Computed values

SnCd₄SiO₈ [I4̄], using the Zn₄SnSiO₈ cell parameters by r2SCAN+D3(BJ)-ATM -> lowest optical phonon at the zone centre (negative if imaginary) 15.51 cm⁻¹
Ga₃In₂P₃As₂ [R3m] by DFT (r2SCAN) -> formation energy -0.41 eV/atom
Al₆GaP₄As₃ [R3m], (112̄0)-plane biaxial strain: +2%, cell clamped out of plane by GFN1-xTB (tight binding) -> energy relative to the unstrained cell 8.251 meV/atom, mean in-plane stress, positive in tension 2.901 GPa
AlIr₂Ti [I4/mmm] by hybrid DFT (HSE06) -> theoretical band gap 0.00 eV
AlLiSe₂O₈ [C2/m] by rMS-RPBEl (remark: doubtful: it relaxed to a cell whose proportions differ from the given one's by over 8%) -> electron effective mass 0.66 m_e
RbICl2 [P63/mmc] by r2SCAN+D4 -> theoretical smallest direct gap 2.542 eV
TiY₂CaO₆ [R3] by HSE12 -> theoretical band gap 5.86 eV
W₂InCuO₈ [C2/c] by DFT-LDA (remark: doubtful: it includes the strain energy of another functional's geometry) -> formation energy -2.10 eV/atom